With LDA, we obtain for GaAlAsSb in P3m1, #156 (on the lattice of GaAlPSb) a mean nearest-neighbour (NN) spacing of 2.445 angstrom and an average distance from the As site to its 4 nearest neighbors of 2.435 angstrom. Calculations on Be12Ta in I4/mmm, #139 (+4.5% biaxial strain in the (100) plane, other dimensions held) with PBEsol yield a mean nearest-neighbour (NN) spacing of 2.217 angstrom, a minimum distance from Ta to its nearest neighbors of 2.556 angstrom and a distance from tantalum to the furthest atom in its first coordination sphere of 2.861 angstrom. Calculations on SnCdSe2 in R3m, #160 (on the lattice of PbCdSe2) with PBEsol yield a mean nearest-neighbour (NN) spacing of 2.711 angstrom and an average distance from the Sn site to its 4 nearest neighbors of 2.928 angstrom. With PBE, we obtain for Cd2Zn5O7 in R3m, #160 (on the lattice of Mg2Zn5O7) a mean nearest-neighbour (NN) spacing of 1.960 angstrom and an average distance from the Cd site to its 4 nearest neighbors of 2.130 angstrom. Calculations on NiSi in Cmmm (on the lattice of TiSi) with PBEsol yield a mean nearest-neighbour (NN) spacing of 2.618 angstrom and an average distance from the Ni site to its 12 nearest neighbors of 2.721 angstrom. With PBEsol, we obtain for a two-dimensional structure of HfVS4 (+1.6% uniaxial strain in its plane, at right angles to a shortest lattice vector, other dimensions held) a mean nearest-neighbour (NN) spacing of 2.405 angstrom, a distance between the outermost atomic planes of 2.936 angstrom, a minimum distance from S to its nearest neighbors of 2.379 angstrom and a distance from sulfur to the furthest atom in its first coordination sphere of 2.516 angstrom. Calculations on Sc3AlN4 in R-3m, #166 (-2.4% uniaxial strain along [0001], other dimensions held) with PBEsol yield a mean nearest-neighbour (NN) spacing of 2.159 angstrom, a minimum distance from Al to its nearest neighbors of 2.097 angstrom and a distance from aluminum to the furthest atom in its first coordination sphere of 2.100 angstrom. Calculations on YScInN3 in Cm (+3% shear strain between [001] and [010]) with r²SCAN yield a mean nearest-neighbour (NN) spacing of 2.281 angstrom, a minimum distance from Sc to its nearest neighbors of 2.227 angstrom and a distance from scandium to the furthest atom in its first coordination sphere of 2.439 angstrom. Calculations on CuCo2P2I2 in F-43m, #216 (on the lattice of CuRh2P2I2) with PBE yield a mean nearest-neighbour (NN) spacing of 2.374 angstrom and an average distance from the Co site to its 3 nearest neighbors of 2.213 angstrom. With PBE, we obtain for a sheet of GdYBr6 (+1% biaxial strain in its plane) a mean nearest-neighbour (NN) spacing of 2.824 angstrom, a distance between the outermost atomic planes of 3.236 angstrom, a minimum distance from Br to its nearest neighbors of 2.820 angstrom and a distance from bromine to the furthest atom in its first coordination sphere of 2.853 angstrom. With PBEsol, we obtain for fluorite-type iridium(IV) oxide (remark: doubtful) a mean nearest-neighbour (NN) spacing of 2.124 angstrom, a unit cell dimension a of 4.904 angstrom and an average distance from the Ir site to its 8 nearest neighbors of 2.124 angstrom. With PBE, we obtain for Pb2CGe in P-4m2, #115 (+2.25% shear strain between [001] and [100]) a mean nearest-neighbour (NN) spacing of 2.483 angstrom, a minimum distance from C to its nearest neighbors of 2.399 angstrom and a distance from carbon to the furthest atom in its first coordination sphere of 2.413 angstrom. With PBE, we obtain for TiNbCN in R3m, #160 (on the lattice of CrNbCN) a mean nearest-neighbour (NN) spacing of 2.139 angstrom and an average distance from the Ti site to its 6 nearest neighbors of 2.136 angstrom. With PBEsol, we obtain for a sheet of BiSbSe2Te (+2.25% biaxial strain in its plane) a mean nearest-neighbour (NN) spacing of 2.906 angstrom, a distance between the outermost atomic planes of 7.013 angstrom, a minimum distance from Sb to its nearest neighbors of 2.822 angstrom and a distance from antimony to the furthest atom in its first coordination sphere of 3.149 angstrom. Calculations on MgZn2O3 in Cmc2_1, #36 (+3% biaxial strain in the (001) plane, other dimensions held) with PBEsol yield a mean nearest-neighbour (NN) spacing of 2.013 angstrom, a minimum distance from Zn to its nearest neighbors of 2.010 angstrom and a distance from zinc to the furthest atom in its first coordination sphere of 2.023 angstrom. With PBEsol, we obtain for IrCu2Al3 in Fmm2, #42 (on the lattice of CoCu2Al3) a mean nearest-neighbour (NN) spacing of 2.447 angstrom and an average distance from the Ir site to its 13 nearest neighbors of 2.753 angstrom. With LDA, we obtain for GeSi5N8 in I-4, #82 (+1.5% uniaxial strain along [110], other dimensions held) a mean nearest-neighbour (NN) spacing of 1.748 angstrom, a minimum distance from Ge to its nearest neighbors of 1.829 angstrom and a distance from germanium to the furthest atom in its first coordination sphere of 1.834 angstrom. Calculations on a two-dimensional structure of NbS2 (niobium(IV) sulfide) (+3% biaxial strain in its plane) with PBEsol yield a mean nearest-neighbour (NN) spacing of 2.479 angstrom, a distance between the outermost atomic planes of 2.995 angstrom, a minimum distance from Nb to its nearest neighbors of 2.479 angstrom and a distance from niobium to the furthest atom in its first coordination sphere of 2.479 angstrom. With PBE, we obtain for a sheet of GeSc2Te4 a mean nearest-neighbour (NN) spacing of 2.904 angstrom, a distance between the outermost atomic planes of 10.38 angstrom, a unit cell dimension a of 4.176 angstrom and an average distance from the Sc site to its 6 nearest neighbors of 2.964 angstrom. Calculations on Rh2CdSn in Fm-3m, #225 (on the lattice of Rh2CuSn) with PBEsol yield a mean nearest-neighbour (NN) spacing of 2.660 angstrom and an average distance from the Cd site to its 8 nearest neighbors of 2.660 angstrom. With PBEsol, we obtain for CdIn2Se4 (cadmium indium selenide) in P-42m, #111 (+6.75% shear strain between [110] and [001]) a mean nearest-neighbour (NN) spacing of 2.606 angstrom, a minimum distance from Cd to its nearest neighbors of 2.627 angstrom and a distance from cadmium to the furthest atom in its first coordination sphere of 2.656 angstrom. With r²SCAN, we obtain for Mg3CdO4 in Pm-3m, #221 (on the lattice of Mg3NiO4) a mean nearest-neighbour (NN) spacing of 2.091 angstrom and an average distance from the Cd site to its 6 nearest neighbors of 2.091 angstrom. Calculations on Ga2TeSe in R3m (+2.25% uniaxial strain along [1-100], other dimensions held) with PBE+D3(BJ) yield a mean nearest-neighbour (NN) spacing of 2.519 angstrom, a minimum distance from Te to its nearest neighbors of 2.645 angstrom and a distance from tellurium to the furthest atom in its first coordination sphere of 2.655 angstrom. With PBE, we obtain for a two-dimensional structure of TiSnS4 (on the lattice of ZrSnS4) a mean nearest-neighbour (NN) spacing of 2.510 angstrom, a distance between the outermost atomic planes of 2.808 angstrom and an average distance from the Ti site to its 6 nearest neighbors of 2.494 angstrom. Calculations on CsCrP2Se7 in C2 (+1% uniaxial strain along [100], other dimensions held) with PBE yield a mean nearest-neighbour (NN) spacing of 2.399 angstrom, a minimum distance from Cr to its nearest neighbors of 2.543 angstrom and a distance from chromium to the furthest atom in its first coordination sphere of 2.564 angstrom. With PBEsol, we obtain for Cs2PdBr6 (cesium palladium(IV) bromide) in Fm-3m, #225 (on the lattice of Cs2PdI6) a mean nearest-neighbour (NN) spacing of 2.807 angstrom and a mean first-shell distance at the Br site of 2.476 angstrom. With r²SCAN, we obtain for a two-dimensional structure of Zr2SSe3 (on the lattice of Mo2SSe3) a mean nearest-neighbour (NN) spacing of 2.520 angstrom, a distance between the outermost atomic planes of 3.625 angstrom and an average distance from the Zr site to its 6 nearest neighbors of 2.599 angstrom. With PBEsol, we obtain for NiCdTi2O6 in R3, #146 (on the lattice of NiZnTi2O6) a mean nearest-neighbour (NN) spacing of 1.899 angstrom and an average distance from the Cd site to its 6 nearest neighbors of 2.248 angstrom. Calculations on a two-dimensional structure of ZrTiSnS6 (on the lattice of ZrTiSnSe6) with PBEsol yield a mean nearest-neighbour (NN) spacing of 2.482 angstrom, a distance between the outermost atomic planes of 2.953 angstrom and an average distance from the S site to its 3 nearest neighbors of 2.548 angstrom. With PBE, we obtain for a two-dimensional structure of CuI (copper monoiodide) (+3% uniaxial strain in its plane, at right angles to a shortest lattice vector) a mean nearest-neighbour (NN) spacing of 2.683 angstrom, a distance between the outermost atomic planes of 3.352 angstrom, a minimum distance from I to its nearest neighbors of 2.683 angstrom, a distance from iodine to the furthest atom in its first coordination sphere of 2.684 angstrom and a transverse in-plane strain ε_trans of 0.492 %. Calculations on Ga2AlN3 in P3m1, #156 (-3% uniaxial strain along [11-20], other dimensions held) with PBEsol yield a mean nearest-neighbour (NN) spacing of 1.901 angstrom, a minimum distance from Al to its nearest neighbors of 1.884 angstrom and a distance from aluminum to the furthest atom in its first coordination sphere of 1.899 angstrom. Calculations on Hg2SSe in R3m with PBEsol (remark: doubtful) yield a mean nearest-neighbour (NN) spacing of 2.578 angstrom and a unit cell dimension c of 20.90 angstrom.